Calculated properties

Calculations on NaCa4B3N6 [Im-3m] with r²SCAN yield a ΔHf of -1.3 eV per atom.
Calculations on rhombohedral Co₃Si₂ [R3̄m] with HSE06 (remark: doubtful) yield a ΔHf of -0.2 eV per atom.
Calculations on tetragonal BaSrTa₂N₂S₄ [I4mm] with SevenNet-0 (machine-learned potential) yield a ΔHf of -1.3 eV per atom.
Calculations on orthorhombic ZnGa₃Ge₄ [Imm2] with LDA (remark: doubtful: it includes the strain energy of another functional's geometry) yield a ΔHf of 0.2 eV per atom.